We ran transition-state theory on rev-vdW-DF2//r2SCAN+rVV10 on Mo(CO)6 adsorbed on a full inhibitor layer of pivalic acid (bound by tBuCOOH → C5H9O2* + ½ H2; 3.9 per nm²), less one molecule per cell, on bare TiN(100) slab (1.78 nm² supercell, gas pressure 10 Pa) (remark: not checked against measurements; its electronic state is in doubt; with estimated vibrations) and found that its log10 of the equilibrium fractional coverage by the intact molecule, ignoring reactions (250 °C) is -10.5.
When the reaction Mo(CO)6 → Mo(CO)5* + CO on hydroxylated m-HfO₂(-111) (2.3 terminal OH/nm², 2.3 bridging OH/nm²) (simulation cell cross-section 1.31 nm²) is calculated with ωB97M-V//r2SCAN+rVV10 (remark: not checked against measurements), the reaction energy (from the separated reactants to the adsorbed products) is -0.77 eV, the reaction energy (from the separated reactants to the separated products) is -0.18 eV and the desorption energy of the gaseous product is 0.59 eV.
When the reaction O-[C3H9Si]* + NiCp2 → O-Ni(C5H5)* + [C3H9Si]C5H5 (NiCp2 = bis(cyclopentadienyl)nickel) at a full inhibitor layer of (dimethylamino)trimethylsilane (bound by SiMe3(NMe2) + H* → SiC3H9* + C2H7N; 2.8 per nm²), less one molecule per cell, on amorphous SiO2 with 4.1 OH per nm² (1.45 nm² cell) is calculated with HSE06-D3(BJ)//r2SCAN+rVV10 (remark: not checked against measurements; a higher saddle may lie on the way; an unconfirmed saddle; one patch of a glass that a learned potential made; the slab has a lower form), the transition-state energy (relative to the separated reactants) is 2.92 eV and the activation barrier (from the adsorbed state) is 3.68 eV.
We ran optB88-vdW//r2SCAN+rVV10 on the reaction C11H26NSi* + H2O → C11H27NSi + OH* at a full inhibitor layer of (dimethylamino)dimethyl(octyl)silane (bound by SiMe2(nOct)(NMe2) → SiC11H26N* + CH3*; 1.3 per nm²) on pristine W(110) (simulation cell cross-section 1.48 nm²) (remark: r2SCAN+rVV10 missed its lab check on layers' densities and losses) and found that its reaction energy (from the separated reactants to the separated products) is 1.62 eV and its reaction energy (from the separated reactants to the separated products, with the surface annealed) is 1.55 eV.
We ran r2SCAN+rVV10 on H2 adsorbed on a full inhibitor layer of isopropanol (bound by iPrOH → C3H7O* + ½ H2; 3.8 per nm²) on pristine Ru(0001) (simulation cell cross-section 1.57 nm²) (remark: the adsorbed molecule has a nearly broken bond) and found that its shortest distance from the molecule's H to the surface's Ru is 1.67 Å, its elongation of the molecule's most stretched H-H bond on adsorption is 33 % and its net Bader charge of the adsorbed molecule is -0.11 e.